Q: What does DFT (r2SCAN) give for NbNiB (Cmcm)?
A: The magnetic moment is 0.00 μB per atom.

Q: What does DFT (r2SCAN) give for cubic LiNiSn (F-43m)?
A: The magnetic moment is 0.00 μB per atom.

Task: estimate the DFT (r2SCAN) result for rhombohedral AuMgN5W3 (R3m).
Answer: magnetic moment 0.00 μB per atom

Q: What does hybrid DFT (HSE06) give for tetragonal As16Ge8SrZn7 (P-4)?
A: The magnetic moment is 0.00 μB per atom.

Q: What does DFT (r2SCAN) give for cubic ordered Ga0.5Al0.5F3 (Fm-3m)?
A: The magnetic moment is 0.00 μB per atom.

Q: What does DFT (r2SCAN) give for cubic N4Sc2W (Fd-3m)?
A: The magnetic moment is 0.00 μB per atom.

Q: What does r²SCAN+rVV10 give for Cu2MgI4 (P-3m1)?
A: The magnetic moment is 0.00 μB per atom.

Task: estimate the DFT (r2SCAN) result for tetragonal Al3Li (I4/mmm).
Answer: magnetic moment 0.00 μB per atom

Q: What does DFT (r2SCAN) give for CoTe3 (P21/c)?
A: The magnetic moment is 0.12 μB per atom.

Q: What does DFT (r2SCAN) give for hexagonal AgBO5SiZn (P6_5)?
A: The magnetic moment is 0.00 μB per atom.

Task: estimate the hybrid DFT (HSE06) result for rhombohedral CsScTe2 (R-3m).
Answer: magnetic moment 0.00 μB per atom

Q: What does DFT (r2SCAN) give for hexagonal B4Hf3N (P6_3/mmc)?
A: The magnetic moment is 0.00 μB per atom.